Calculated properties

According to r²SCAN, calibrated, SnCaCs2F6 (space group Fm-3m, cubic) has an isomer shift of ¹¹⁹Sn of 4.54 mm/s. According to r²SCAN, calibrated, Sn11Ti3O7 (space group P2_1, monoclinic) (element: Sn) has an isomer shift of ¹¹⁹Sn of 1.98 mm/s.